Simulation summary

HSE06 ΔSCF on r²SCAN geometries run on rock-salt magnesium oxide, lithium incorporated on the magnesium sublattice paired with an oxygen monovacancy (Li(Mg)–V(O)), charge -1, atom: Mg with 5 O at 2.11 to 2.12 Å, 2.1 Å from the defect (remark: such values missed their lab check, which had only other elements; the frozen core may make Mg's shifts 10 to 20% too large) finished: Mg 2p BE shift vs. pristine crystal = -0.81 eV
r²SCAN ΔSCF run on wurtzite gallium nitride [P6_3mc, No. 186], magnesium incorporated on the gallium sublattice paired with a beryllium interstitial (Mg(Ga)–Be(i)), charge +1, atom: Mg with 4 N at 1.95 to 2.11 Å and 1 Be at 2.26 Å, part of the defect (remark: such values missed their lab check, which had only other elements; the frozen core may make Mg's shifts 10 to 20% too large) finished: Mg 2p core-level binding energy shift relative to substitutional Mg on the Ga site in charge state -1 = 1.29 eV, initial-state term of ΔE_B(Mg 2p) (reference: Mg on the Ga site, defect charge -1) = 1.33 eV, final-state component of the Mg 2p CLS (vs. Mg_Ga with q = -1) = -0.04 eV
PBEsol ΔSCF on r²SCAN geometries run on α-quartz silica, magnesium incorporated on the silicon sublattice paired with a lithium interstitial (Mg(Si)–Li(i)), charge -1, atom: Mg with 4 O at 1.86 to 1.95 Å, part of the defect (remark: such values missed their lab check, which had only other elements; the frozen core may make Mg's shifts 10 to 20% too large) finished: Mg 2p core-level binding energy shift relative to substitutional Mg on the Si site in charge state -2 = 1.34 eV
r²SCAN ΔSCF run on cubic scandium oxide [Ia-3, No. 206], magnesium incorporated on the scandium sublattice paired with magnesium incorporated on the scandium sublattice (Mg(Sc)–Mg(Sc)), charge 0, on the Sc site with 6 O at 2.08 to 2.16 Å and the Sc site with 6 O at 2.12 Å, atom: Mg with 6 O at 2.07 to 2.34 Å, part of the defect (remark: such values missed their lab check, which had only other elements; the frozen core may make Mg's shifts 10 to 20% too large) finished: Mg 2p core-level binding energy shift relative to substitutional Mg on the Sc site in charge state -1 = 0.33 eV, initial-state term of ΔE_B(Mg 2p) (reference: Mg on the Sc site, defect charge -1) = 0.33 eV, final-state component of the Mg 2p CLS (vs. Mg_Sc with q = -1) = 0.00 eV
PBEsol ΔSCF on r²SCAN geometries run on HfZrO4 [Pc], Mg on Hf's site next to Ti on Hf's site, polar orthorhombic phase, Hf and Zr in alternate (001) planes, charge 0, atom: Mg with 7 O at 2.00 to 2.56 Å, part of the defect (remark: such values missed their lab check, which had only other elements; the frozen core may make Mg's shifts 10 to 20% too large) finished: Mg 2p core-level binding energy shift relative to substitutional Mg on the Hf site in charge state -2 = 0.25 eV